First-principles data

CsInI₃ (cesium indium iodide) [R-3, rhombohedral], +1.5% biaxial strain parallel to (0001), zero out-of-plane strain by r²SCAN -> calculated electronic band gap 0.00 eV